Simulation summary

At the DFT-r2SCAN level, the V-Ni-Pt compound V3Ni4Pt4 [Immm] shows a net magnetization of 0.13 T and a Fermi-level spin polarization of -28 %.

At the DFT-r2SCAN level, the Hf-Ni-Rh-Zn compound HfNiRh4Zn2 [P4/mmm] shows a density of states at the Fermi level with spin-orbit coupling of 0.20 per eV per atom and an E_coh (SOC) of 4.88 eV atom⁻¹.